First-principles data

Co2PtNi (space group I4/mmm), (100) surface, 3.6 Å film by PBEsol+DMFT => largest lasting moment of a d shell in the paramagnet 1.864 μB, largest instantaneous moment of a d shell 1.969 μB